With r2SCAN meta-GGA, we obtain for Na3Cd3OsO8 (R-3m, #166) a 4d orbital population per Cd atom (occupied states) of 9.9, an occupied Cd 4d band center relative to the Fermi level of -7.67 eV, a 5d orbital population per Os atom (occupied states) of 4.9, an occupied Os 5d band center relative to the Fermi level of -5.98 eV, a 2p orbital population per O atom (occupied states) of 5.1 and an occupied O 2p band center relative to the Fermi level of -3.35 eV.
Calculations on LiAcIr2Ga2 (P-3m1) with r2SCAN meta-GGA yield a highest-frequency Ga NQR line of 12.3 MHz.
With r2SCAN+U shifted to the HSE06 gap, we obtain for FeP4O11 (P-1) a static refractive index n(0) of 1.61, an optical permittivity ε_opt of 2.59, an index of refraction at 589 nm of 1.62, a long-wavelength refractive-index anisotropy of 0.018, a birefringence (λ = 589 nm) of 0.019 and an Abbe no. of 67.
Calculations on K2HgBr2F2 (I4/mmm, #139) with r2SCAN+rVV10 shifted to the HSE06 gap yield a photon energy at which the direct absorption coefficient reaches 1 μm⁻¹ of 3.97 eV, a calculated E_onset − Eg of 0.68 eV, a photon energy at which the direct absorption coefficient reaches 10 μm⁻¹ of 4.68 eV, an α at 589 nm (direct transitions only) of 0.00 per μm and a maximum theoretical PV efficiency for a 0.5-micrometer-thick absorber (direct absorption only) of 0.0 %.
With r2SCAN meta-GGA, we obtain for Zr5Al2Te2 (Cmce, #64) an avg. Bader charge (Zr) of 1.08 e, an avg. Bader charge (Al) of -1.26 e and an avg. Bader charge (Te) of -1.44 e.
Calculations on VRhH (P4/mmm, #123) with r2SCAN meta-GGA yield a net magnetic moment μ of 0.00 μB per atom.
Calculations on VMoCo6 (P4/mmm) with r2SCAN meta-GGA yield a closest Co–Co contact distance of 2.47 Å, a first-neighbor distance r(V–Co) of 2.48 Å and a first-neighbor distance r(Mo–Co) of 2.50 Å.
Calculations on Ca3Pt2Zn4 (C2/m) with r2SCAN meta-GGA yield a C44 of 26.9 GPa, a C55 of 18.1 GPa, a C66 of 27.1 GPa, a C15 of -1.1 GPa, a C25 of -13.3 GPa and a C35 of -3.4 GPa.
With r2SCAN meta-GGA, we obtain for Sr3Cu2Ag4 (C2/m, #12) a N(EF) of 0.35 per eV per atom.
Calculations on CrZn3 (Cmcm) with r2SCAN meta-GGA yield a product of resistivity and electron mean free path along the least favourable axis of 41.2 ×10⁻¹⁶ Ω m².
With r2SCAN meta-GGA, we obtain for Ba2SrGa2 (Immm) (remark: elastically unstable) a C11 of 49.5 GPa, a C12 of 4.0 GPa, a C13 of 22.8 GPa, a C22 of 68.0 GPa, a C23 of 9.4 GPa and a C33 of 27.3 GPa.
Calculations on BiSF (P63mc) with r2SCAN meta-GGA yield a calculated minimum vertical gap between the valence and conduction bands of 2.26 eV and a calculated band-gap energy (incl. SOC) of 1.38 eV.
Calculations on Ag2AuAl (P4/nmm) with r2SCAN meta-GGA yield an average QTAIM atomic volume of Ag of 17.4 Å3, an average QTAIM atomic volume of Au of 24.7 Å3 and an average QTAIM atomic volume of Al of 7.2 Å3.
With r2SCAN meta-GGA, we obtain for Y3Ru2Cu (P4/mmm, #123) a first-neighbor distance r(Y–Ru) of 2.90 Å and a first-neighbor distance r(Y–Cu) of 3.02 Å.
Calculations on HfZrPdAg (P4mm) with r2SCAN meta-GGA yield a calculated bandgap energy of 0.00 eV.
With r2SCAN meta-GGA, we obtain for Sc3Ga2 (I4/mcm, #140) a width of the energy range where the principal components of Re ε differ in sign of 0.00 eV and a mean ε2 over 800–2500 nm (interband only, no Drude term) of 35.